First-principles data

At the PET-OMat-S (machine-learned potential) level, In2AgNi2 (P3m1) shows a formation energy from the elements of -0.06 eV atom⁻¹.
At the AM05 level, Ir3Al3Ti2 (R-3m) (remark: doubtful: it includes the strain energy of another functional's geometry) shows a formation energy from the elements of -0.66 eV atom⁻¹.
At the DFT (PBEsol) level, TiCo3B2 (P6/mmm) shows a formation energy from the elements of -0.53 eV atom⁻¹.
According to DFT-LDA, K3SbBr6 (Fm-3m) (remark: doubtful: it includes the strain energy of another functional's geometry) has a formation energy from the elements of -1.44 eV atom⁻¹.
At the DFT (r2SCAN) level, ordered In0.4Ga0.6As0.2Sb0.8 (R3m) shows a formation energy from the elements of -0.25 eV atom⁻¹.
At the SevenNet-l3i5+D3(BJ) (machine-learned potential) level, Sr2NiH4 (I4/mmm) shows a formation energy from the elements of -0.34 eV atom⁻¹.
At the BLYP level, an ultrathin sheet of CdCl2 shows a formation energy from the elements of -1.13 eV atom⁻¹.
According to OFR2, PdSiS2Te (C2/m) (remark: doubtful: it includes the strain energy of another functional's geometry) has a formation energy from the elements of -0.45 eV atom⁻¹.
At the DFT (PBEsol) level, Al4RhCo (Cmmm) shows a formation energy from the elements of -0.59 eV atom⁻¹.
At the hybrid DFT (HSE06) level, Cu5Co3 (P4/mmm) (remark: doubtful: it includes the strain energy of another functional's geometry) shows a formation energy from the elements of 0.06 eV atom⁻¹.
At the MACE-MPA-0 (machine-learned potential) level, B6P3AsSb2 (P3m1) shows a formation energy from the elements of 0.07 eV atom⁻¹.
According to DFT (PBEsol), MnLi2SiTe4 (I-42m) has a formation energy from the elements of -0.34 eV atom⁻¹.
According to MACE-MPA-0 (machine-learned potential), PbNb6Ti (Amm2) has a formation energy from the elements of 0.01 eV atom⁻¹.
According to DFT (PBEsol), PbIn2CaCl6 (R3) has a formation energy from the elements of -1.38 eV atom⁻¹.
According to LAK, Au5AgPd2Hf4 (I4mm) (I4mm-ordered, unlike-pair fraction 10%) (remark: doubtful: it includes the strain energy of another functional's geometry) has a formation energy from the elements of -0.51 eV atom⁻¹.
At the optB86b-vdW level, TaGe2 (I4/mmm) shows a formation energy from the elements of -0.21 eV atom⁻¹.
According to DFT (r2SCAN), SnAl4Co5 (P4/mmm) has a formation energy from the elements of -0.33 eV atom⁻¹.
At the DFT (PBEsol) level, IrSr3O6 (Fm-3m) (remark: doubtful) shows a formation energy from the elements of -2.04 eV atom⁻¹.
At the rev-vdW-DF2 level, ordered Ba0.5Sr0.5PtO3 (P3m1) (remark: doubtful: it includes the strain energy of another functional's geometry) shows a formation energy from the elements of -1.68 eV atom⁻¹.
According to DFT (PBEsol), HfAl2SrO6 (P-6m2) has a formation energy from the elements of -2.31 eV atom⁻¹.
At the DFT-LDA level, Ge5S4Se6 (C2/m) (remark: doubtful: it includes the strain energy of another functional's geometry) shows a formation energy from the elements of -0.28 eV atom⁻¹.
According to DFT (PBEsol), ordered W0.5Mo0.5IrCo2 (Amm2) has a formation energy from the elements of -0.18 eV atom⁻¹.
According to SevenNet-l3i5 (machine-learned potential), Y2SrH8 (P4/mmm) has a formation energy from the elements of -0.41 eV atom⁻¹.
According to DFT (PBEsol), RbNa2Bi (Cmcm) has a formation energy from the elements of -0.36 eV atom⁻¹.
According to revTPSS, Co9MoTa2 (R3m) (remark: doubtful: it includes the strain energy of another functional's geometry) has a formation energy from the elements of -0.17 eV atom⁻¹.
At the DFT (r2SCAN) level, BiFeO4 (I4_1/a) shows a formation energy from the elements of -1.15 eV atom⁻¹.
At the DFT (r2SCAN) level, Pb3Sn (Pmmn) shows a formation energy from the elements of 0.14 eV atom⁻¹.
At the DFT-LDA level, Hg5Cu3 (P4/mmm) (remark: doubtful: it relaxed to a cell whose proportions differ from the given one's by over 8%) shows a formation energy from the elements of 0.11 eV atom⁻¹.
According to hybrid DFT (HSE06), CdCu4Si2S7 (C2) has a formation energy from the elements of -0.63 eV atom⁻¹.
According to DFT (PBEsol), MnFe2Pt2Pd (P4/mmm) has a formation energy from the elements of -0.13 eV atom⁻¹.
According to DFT (PBEsol), Ti2FePtCo2Al2 (P-4m2) has a formation energy from the elements of -0.71 eV atom⁻¹.
At the DFT (PBEsol) level, GaPtHf4 (I422) shows a formation energy from the elements of -0.58 eV atom⁻¹.